In2GaP3 [P3m1], Pb substituting for Ga (site 1 of 2), 1 in 6
functional: PBEsol+D3(BJ)
remark: doubtful
net spin moment of the cell: 0.109 μB
largest spin moment on one atom: 0.012 μB

Al₂AsBi [R3m]
functional: HSE06
theoretical smallest direct gap: 0.409 eV

InAlGa₂O₆ [R3]
functional: PBE
density: 5.981 g/cm³
mean distance to the nearest neighbour: 1.955 Å
lattice constant a: 5.127 Å
lattice constant c: 13.80 Å
mean distance from Al to its 6 nearest neighbours: 1.949 Å
mean distance from Ga to its 6 nearest neighbours: 2.048 Å

GaAl₆ [R3̄m], Pb_Al defect (site 2 of 3), substitution level 1/24
functional: PBEsol
substitution energy: 1.5 eV

Bi₄S₃Se₃ [C2/m], 2D slab, number of layers: 1
functional: HSE06@PBE
theoretical smallest direct gap: 1.759 eV

Ag₂CuSn(1 0 0) [Pmn2₁], 9.2 Å thin film
functional: LDA
theoretical band gap: 0.0 eV

GaAl₅P₃As₃ [P1], Se_As defect (site 2 of 3), substitution level 1/6
functional: rSCAN
remark: doubtful: it includes the strain energy of another functional's geometry
substitution energy: 0.6 eV

MgIn2Se4 [R-3m], sheet, 2 layers
functional: MACE-MPA-0+D3(BJ) (machine-learned potential)
cleavage energy: 0.3 J/m2

Zr₂CN(1 0 0) [P4/nmm], 9.8 Å thin film
functional: LDA
remark: doubtful: it includes the strain energy of another functional's geometry
surface energy: 3.4 J/m2

Sc₃TaO₇ [C222₁]
functional: PBE0
theoretical band gap: 5.7 eV

MoReS₄ [Pm], 2D slab, number of layers: 1
functional: WC
remark: doubtful: it includes the strain energy of another functional's geometry
formation energy: -0.7 eV/atom

LuAlO3 [R32], P substituting for O (next to 2 Al and 2 Lu), 16.7% P
functional: HSE06@PBE
theoretical widest gap near the Fermi level: 1.817 eV
theoretical gap between filled and empty levels: 1.379 eV
net spin moment of the cell: 1 μB
largest spin moment on one atom: 0.281 μB

α-quartz-type beryllium difluoride(0001), 5.3 Å thin film
functional: PBE
surface energy: 0.8 J/m2

MgZnO₂ [R3̄m], neutral v_Zn defect, -1.6% biaxial strain in the (0001) plane (cubic {111}), 28-atom supercell
functional: LAK
remark: doubtful
net spin moment of the cell: 2 μB

TiMoC₂ [R3̄m], N_C defect, substitution level 1/14
functional: r2SCAN
density of states within about 0.4 eV of the Fermi level: 0.322 states/eV per atom

InGa₃AlBP₆ [P1]
functional: MACE-MPA-0 (machine-learned potential)
longitudinal speed of sound in a polycrystal: 5.891 km/s
transverse speed of sound in a polycrystal: 3.237 km/s
elastic Debye temperature: 395.8 K